DFT results

- In5N2P2As (R3m, rhombohedral): PET-OMat-S (machine-learned potential) mean atomic volume 22.6 Å³/atom